- Li4AgAu3S4 (C2/m, No. 12): rev-vdW-DF2 (remark: doubtful: it includes the strain energy of another functional's geometry) energy of mixing from LiAgS and LiAuS in the Cmme structure -3.126 meV/atom